Calculated properties

Compound  Space group  Functional  Volume per atom [Å³ per atom]
sodium calcium indium chloride (Na3CaIn3Cl8)  R-3m  r2SCAN+rVV10  27.6
In6PoO12  R-3  r²SCAN  12.7